Sr at the Na position (SrNa) in Na2H6PtO6 (P-3, no. 147) (Sr doping level: 16.7%) was studied in DFT-LDA (remark: doubtful), where its total spin moment per cell equals 0.356 μ_B and its maximum site-projected spin moment equals 0.063 μ_B. The (010) surface of ordered K0.4Li0.6Br (C2/m, no. 12) (8.4 Å thin film) was studied in SCAN+rVV10, where its calculated lowest direct bandgap equals 4.930 eV. Na4K3CsSe2Te2 (I4mm, no. 107) was studied in DFT (PBEsol), where its one-third of the trace of the high-frequency dielectric tensor equals 4.256 and its long-wavelength refractive index n∞ averaged over polarisation directions equals 2.063. AuAgCo4Zr6 (I4/mmm, no. 139) was studied in DFT (PBEsol) (remark: doubtful: the cells may be in different spin or electronic states, so their differences needn't come from the stated change), where its DOS within ~0.4 eV of EF equals 1.107 states/eV per atom. Neutral antisite Ga on the Pt sublattice (GaPt) in GaPtRh6 (C2/m, no. 12) (32-atom supercell, referenced to the pure elements) was studied in r2SCAN+rVV10 (remark: doubtful: it includes the strain energy of another functional's geometry), where its E_form equals -1.4 eV. Within DFT (PBEsol), the (111) surface of ThCs2I6 (Fm-3m, no. 225) (13.7 Å thin film) is found to have a surface formation energy of 0.0 J/m^2. Cu2Ru6Ti7Ta (C2/m, no. 12) (large pair separation) was studied in r2SCAN-L, where its DOS within ~0.4 eV of EF equals 0.573 states/eV per atom. Within HSE06 hybrid DFT, a (001) film of YFe4Sn6 (about 9 Å thick (on the ordered crystal's own axes), with Pb for the outermost Sn) is found to have a DOS within ~0.2 eV of EF of 0.335 states/eV per atom, a spin polarization around the Fermi energy of -10.21 % and a maximum site-projected spin moment of 2.942 μ_B.